First-principles data

At the r2SCAN, against HSE06's band edges level, interstitial Ag in In6MoO12 [R-3] shows a donor ionization energy ΔED from the conduction band edge of 0.35 eV and a deepest defect transition level, from the nearer of the VBM and CBM of 1.52 eV.
At the DFT (r2SCAN) level, the (02-21) surface of Hf2NiAl3 [R-3m] (remark: on (02−21), C next to Al, Hf and Ni, O to Hf) shows an energy barrier for CO dissociation from the molecularly adsorbed state (r²SCAN) of 0.55 eV and a r²SCAN transition state energy for dissociative chemisorption of CO of -1.809 eV.
At the vdW-DF3-opt2 level, LiSn2P2 [R-3m] shows a magnetization M of 0.00 Bohr magnetons per atom.
According to DFT (r2SCAN), TaMo2O6 [P42/mnm] has a density of 7.50 g/cm3, an E_compound − E_competing phases of 56 meV per atom and an energy of cohesion of 6.41 eV/atom.
At the DFT (r2SCAN) level, Fe5Ir(021) surface [Cmmm] shows an E_vac − EF of 3.84 eV.
At the DFT (r2SCAN) level, InAlN2 [P3m1] shows a calculated smallest direct band-gap energy Eg,dir of 1.37 eV. As measured, Al0.5In0.5N (alloy, wurtzite, P63mc) has an optical gap of 2.56 eV (film, sputtered on sapphire, degenerate n-type 10^20-10^21 cm-3, Burstein-Moss shifted).
According to r2SCAN+U, perovskite MnVO3 [Pnma] has a bulk modulus K of 198 GPa.
At the hybrid DFT (HSE06) level, Ba7Ti2Nb4O21 [R-3m] shows a calculated band gap Eg of 4.03 eV.
At the DFT (r2SCAN) level, Zn3Te2Se [Imm2] shows a bulk modulus K of 54 GPa.
According to hybrid DFT (HSE06), the neutral oxygen vacancy (VO) in γ-Ca2GeO4 (O-rich conditions) has a formation enthalpy of 4.26 eV.
At the r2SCAN+rVV10, against HSE06's band edges level, substitutional chromium on the germanium site (CrGe) in MgGeSb2 [I-42d] shows an energy of the defect's acceptor level (E_VBM = 0) of 0.47 eV and a deepest defect transition level, from the nearer of the VBM and CBM of 0.47 eV.
According to DFT (LDA), hexagonal NbSi2 has an E_form of -0.64 eV/atom. In the lab, it shows a formation enthalpy of -32.1 kcal/mol (298 K).